r²SCAN+rVV10 gives BeBrCl (space group Cmmm) a min. optical phonon freq. of -20 cm^-1 and a highest zone-centre phonon wavenumber with the longitudinal-optical (LO) correction of 623 cm^-1.

r²SCAN+rVV10 predicts that KUO2(BO3) (space group P1) has a min. optical phonon freq. of 100 cm^-1, a highest zone-centre phonon wavenumber with the longitudinal-optical (LO) correction of 1433 cm^-1, a combined spectral width of the hyperbolic regions of 468 cm^-1 and a lowest polar transverse optical phonon frequency ωTO of 100 cm^-1.